Computed values

1. La3GaO in P4/mmm, (110) surface, 10.7 Å film: MACE-MPA-0 (machine-learned potential) surface energy σ 0.7 J/m²
2. Y₃Sb₂Te(112̄0) surface in P3̄m1, #164, 8.6 Å thin film: r2SCAN surface energy σ 1.0 J/m²
3. Au₃Cu₂Zn₃(101̄0) surface in P6̄2m, #189, 18.1 Å thin film: LDA (remark: doubtful: it includes the strain energy of another functional's geometry) surface energy σ 1.8 J/m²
4. YAgAl4Ge2 in R-3m, (10-10) surface, 6.1 Å film: LDA (remark: doubtful: it includes the strain energy of another functional's geometry) surface energy σ 1.4 J/m²
5. BaAu₂GeTe₄(010) surface in I222, #23, 15.9 Å thin film: LDA (remark: doubtful: it includes the strain energy of another functional's geometry) surface energy σ 0.3 J/m²
6. Ca₂Ni₂GaC(100) surface in Immm, #71, 8.0 Å thin film: r2SCAN+rVV10 surface energy σ 1.6 J/m²
7. MoNi2Al in P4/mmm, (110) surface, 5.7 Å film: LDA (remark: doubtful: it includes the strain energy of another functional's geometry) surface energy σ 2.5 J/m²
8. Pd₂CuAl₃(112̄0) surface in P3̄m1, #164, 4.3 Å thin film: LDA (remark: doubtful: it includes the strain energy of another functional's geometry) surface energy σ 1.5 J/m²
9. Mn₂Sn₃O₈(100) surface in C2/m, #12, 10.0 Å thin film: r2SCAN surface energy σ 0.5 J/m²
10. HfZrN(112̄0) surface in P3m1, #156, 11.3 Å thin film: r2SCAN+SOC (remark: doubtful: it includes the strain energy of another functional's geometry) surface energy σ 2.2 J/m²
11. MgBe₂Se₃(010) surface in Cc, #9, 17.3 Å thin film: r2SCAN surface energy σ 0.5 J/m²
12. MnGaB(110) surface in Cmmm, #65, 11.1 Å thin film: CHGNet 0.3.0 (machine-learned potential) surface energy σ 1.2 J/m²
13. discandium trisulfide (Sc₂S₃) in Fddd, #70, (001)-oriented surface, 16.4 Å thin film: PBEsol surface energy σ 0.6 J/m²
14. Mg4ZnGa in P4/mmm, (110) surface, 11.5 Å film: r2SCAN+rVV10 surface energy σ 0.9 J/m²
15. MnPt₃(0001) surface in P6₃/mmc, #194, 6.7 Å thin film: GAM (remark: doubtful: it includes the strain energy of another functional's geometry) surface energy σ 1.3 J/m²
16. Nb4C2SiGe in P-6m2, (11-20) surface, 8.0 Å film: r2SCAN surface energy σ 2.4 J/m²
17. FePd₈(100) surface in I4/mmm, #139, 8.2 Å thin film: HSE06 (remark: doubtful: it includes the strain energy of another functional's geometry) surface energy σ 1.6 J/m²
18. MoPd₁₂(001) surface in Im3̄, #204, 3.7 Å thin film: r2SCAN surface energy σ 1.9 J/m²
19. LaPt(110) surface in Fm3̄m, #225, 4.2 Å thin film: r2SCAN+SOC surface energy σ 1.0 J/m²
20. VW₂(001) surface in I4/mmm, #139, 18.5 Å thin film: HSE06 (remark: doubtful: it includes the strain energy of another functional's geometry) surface energy σ 4.7 J/m²
21. ZrAu₂(110) surface in I4/mmm, #139, 5.0 Å thin film: PBEsol surface energy σ 1.3 J/m²
22. Au₂Ag₃Zn₆(100) surface in C2/m, #12, 12.5 Å thin film: r2SCAN+SOC (remark: doubtful: it includes the strain energy of another functional's geometry) surface energy σ 0.8 J/m²
23. Pt3Ag2 in R-3m, (10-11) surface, 9.6 Å film: optB86b-vdW (remark: doubtful: it includes the strain energy of another functional's geometry) surface energy σ 1.9 J/m²
24. InGa₃PAs₃(112̄0) surface in R3m, #160, 4.0 Å thin film: SOGGA (remark: doubtful: it includes the strain energy of another functional's geometry) surface energy σ 0.5 J/m²